| Crystal | Space group | Functional | Lightness (L*) | a* | b* (CIELAB color) | C* |
|---|---|---|---|---|---|---|
| MnNi₂Ir | I4̄m2 | r²SCAN | 85 | -1 | 0.00 | 1 |
| La2Au3ZnGa4 | P-4m2 | r²SCAN | 79 | -1 | 6 | 6 |
| ZrPd₈Cu₂ | C2/m | r²SCAN | 83 | 1 | 4 | 4 |
| Sc₂ZrCu₉ | R3̄m | r²SCAN | 80 | 0.00 | 11 | 11 |